DFT results

- Ga<sub>4</sub>TaNb<sub>3</sub>O<sub>16</sub> (C2): GGA-PBEsol excess enthalpy over a mechanical mixture of P2/c GaTaO<sub>4</sub> and P2/c GaNbO<sub>4</sub> -0.159 meV/atom